Crystal, Space group, Case, Functional, Result
hexagonal MgPtAl, "P6_3/mmc, no. 194", -, r2SCAN meta-GGA, density 8.567 g/cm³; mean distance to the nearest neighbour 2.643 Å; lattice constant a 4.394 Å; lattice constant c 5.712 Å; mean distance from Al to its 3 nearest neighbours 2.537 Å
tetragonal Ti2TaMoGeSi, "P4mm, no. 99", superlattice with a 1 + 1 repeat, r2SCAN meta-GGA, density 8.476 g/cm³; mean distance to the nearest neighbour 2.593 Å; lattice constant a 3.579 Å; lattice constant c 7.239 Å; mean distance from Ta to its 5 nearest neighbours 2.637 Å; mean distance from Mo to its 5 nearest neighbours 2.636 Å